Simulation summary

| crystal | space group | case | method | remark | result |
|---|---|---|---|---|---|
| H-covered Ir(100) at a coverage of 3.4 H atoms/nm², starting from the clean surface | - | lateral cell area of 1.18 nm² | r2SCAN+rVV10 | - | mean net atomic charge (Bader) of added H with 2 Ir neighbors -0.14 e; d_H-Ir (avg.), added H bound to 2 Ir 1.789 Å |
| bare monoclinic HfO2(-111) | - | ordered monolayer of the thiol C2H6S (R-SH → RS* + H*, R = ethyl, H* on a surface anion), 2.29 molecules per nm², 1 per cell | optB88-vdW on rev-vdW-DF2 geometries | this kind of calculation missed its lab check; such changes were mostly too negative | ΔWF upon coating (vacuum-level offset, band bending not included) -0.79 eV |
| Au | No. 225 | In on Au's site at the intrinsic stacking fault on (111) | RPBE on rescaled r2SCAN geometries (VASP) | not checked against measurements | segregation energy at the site closest to the fault plane (negative = bound) -0.058 eV |
| monoclinic ZrO$_2$($\bar{1}$11), hydroxylated (4.5 bridging OH per nm²) | - | reaction Ru(tmm)(CO)3 → Ru(tmm)(CO)2* + CO (Ru(tmm)(CO)3 = tricarbonyl(trimethylenemethane)ruthenium) at a full inhibitor layer of acetic acid (bound by AcOH + OH* → C2H3O2* + H2O; 4.5 per nm²), less one molecule per cell,, lateral cell area: 1.33 nm² | r2SCAN+rVV10 | not checked against measurements | E(adsorbed products) − E(separated reactants) 0.93 eV; ΔE$_r$ for non-interacting reactants going to non-interacting products 1.27 eV |